scandium trialuminide (Pm$\bar{3}$m, No. 221), unsupported 1.02-nm-thick nanosheet with (100) faces, made, 5 atomic planes, Al termination on each side, ordered O adsorption on the top surface at 6 atoms nm⁻² / RPBE on rescaled r2SCAN geometries / N(E$_{F}$) per atom of the conductor: 0.302 states/(eV atom)
tantalum nitride (P$\bar{6}$m2, No. 187), N lattice sites left vacant at random, concentration 12% on the nitrogen sublattice, 5.9 per 100 sites overall / LDA on PBEsol geometries / N(E$_{F}$): 0.21 states/(eV atom)
titanium trialuminide (I4/mmm, No. 139), unsupported 1.14-nm-thick nanosheet with (112) faces, made, D022 structure, 5 atomic layers / DFT-r2SCAN (remark: magnetic here, unlike the bulk, perhaps spuriously; functionals differ widely on its moments) / N(E$_{F}$): 0.479 states/(eV atom)
titanium disilicide (Cmcm, No. 63), randomly distributed substitutional Si on Ti sites, concentration 36% on the titanium sublattice, 12.1 per 100 sites overall / r2SCAN on PBEsol geometries (remark: the lattice partly rebuilt itself on relaxing; not fully relaxed) / N(E$_{F}$): 0.32 states/(eV atom)
copper (Fm$\bar{3}$m, No. 225), randomly distributed N interstitials, 12.0 defects per 100 lattice sites / r2SCAN on PBEsol geometries / N(E$_{F}$): 0.31 states/(eV atom)
CoSi (P213), free-standing 0.65 nm diameter [100] nanowire, 14 atoms per repeat, as Co7Si7 / RPBE on rescaled r2SCAN geometries (remark: partly reconstructed from the ideal cut) / N(E$_{F}$): 0.879 states/(eV atom)
YSi (Cmcm), randomly placed Si vacancies, 6.2 per 100 lattice sites, or 12% of the Si sites / LDA on PBEsol geometries (remark: run without spin, though such a defect may be magnetic) / N(E$_{F}$): 0.71 states/(eV atom)
Ni2Al3 (P-3m1), randomly placed Al atoms on Ni sites, 12.0 per 100 lattice sites, or 30% of the Ni sites / DFT-PBEsol (remark: many defects may have changed form on relaxing) / N(E$_{F}$): 0.33 states/(eV atom)
copper dialuminide (I4/mcm, No. 140), randomly distributed N interstitials, 6.2 defects per 100 lattice sites / r2SCAN on PBEsol geometries / N(E$_{F}$): 0.27 states/(eV atom)
ditantalum nitride (P$\bar{3}$m1, No. 164), randomly distributed substitutional W on Ta sites, concentration 18% on the tantalum sublattice, 12.1 per 100 sites overall / DFT-PBEsol (remark: a cell changed shape, which a film might not allow) / N(E$_{F}$): 0.47 states/(eV atom)
zirconium nitride (Fm$\bar{3}$m, No. 225), randomly distributed substitutional C on N sites, concentration 6% on the nitrogen sublattice, 2.9 per 100 sites overall / r2SCAN on PBEsol geometries / N(E$_{F}$): 0.34 states/(eV atom)
RhAl (Pm-3m), free-standing 0.42 nm thick (110) film, 2 atomic layers / DFT-r2SCAN / N(E$_{F}$): 0.529 states/(eV atom)
Al (Fm-3m), randomly placed interstitial O atoms, 5.8 per 100 lattice sites / LDA on PBEsol geometries / N(E$_{F}$): 0.38 states/(eV atom)
osmium (P6$_{3}$/mmc, No. 194), unsupported Ø 0.81 nm nanowire with [2$\bar{1}$$\bar{1}$0] axial orientation, made, 10 atoms/cell / PBEsol + non-self-consistent spin-orbit coupling on rescaled r2SCAN geometries (remark: functionals differ widely on its moments; its moments gain little, and may vanish with more k-points) / N(E$_{F}$): 1.32 states/(eV atom)
titanium nitride (Fm$\bar{3}$m, No. 225), unsupported 0.64-nm-thick nanosheet with (100) faces, made, 3 monolayers / RPBE on rescaled r2SCAN geometries / N(E$_{F}$): 0.406 states/(eV atom)
niobium trialuminide (I4/mmm, No. 139), randomly distributed O interstitials, DO22 structure, 6.2 defects/100 lattice sites / DFT-PBEsol / N(E$_{F}$): 0.11 states/(eV atom)